Calculated properties

Ni2GeO6 in C2/m, with the lattice vectors of Pd2GeO6 by ωB97X → calculated E_gap 6.60 eV
Mg4GeSiO8 in P3m1, with the lattice vectors of Mg4SnSiO8 by r²SCAN → calculated E_gap 4.41 eV
CsRb2NbSe3Te in Cm, uniaxial [010] strain of +2% by HISS → volume per atom 40.4 A^3/atom
In3B2P4Sb in R3m by r²SCAN → density 4.934 g/cm^3, mean nearest-neighbour distance 2.287 Å, lattice parameter a 3.489 Å, c-axis lattice parameter 58.59 Å, average distance from the B site to its 4 nearest neighbors 2.069 Å
SnSi5C6 in P1 by HSE → calculated E_gap 1.00 eV
diamond-cubic germanium in Fd-3m by HSE → calculated E_gap 0.76 eV
B3As2Sb in P3m1, biaxial ε∥ = -2.25%, (10-10) plane by r²SCAN → strain energy per atom 16.27 meV/atom, mean in-plane normal stress in the tension-positive convention -7.862 GPa
Fe3Al in Fm-3m by LDA (remark: doubtful: the run may have ended in a false, metastable or unconverged electronic or spin state) → magnetic moment 0.77 μB per atom [measured: saturation moment per atom 1.3 μB]